Computed values

## the reaction cyclo[CH2CH2CH2CHCHCH]* → chd* + H* on Ni(111), chd: 1,3-cyclohexadiene
RPBE//rev-vdW-DF2 results
forward activation barrier from the adsorbed reactant: 0.74 eV

## the reaction Ir(MeCp)(chd)* → Ir(cyclo[C(CH2)CHCHCHCH])(chd)* + H* on Ir(211), chd: 1,3-cyclohexadiene
RPBE//rev-vdW-DF2 results
forward activation barrier from the adsorbed reactant: 1.50 eV
E_TS relative to the gas-phase reactant: -0.45 eV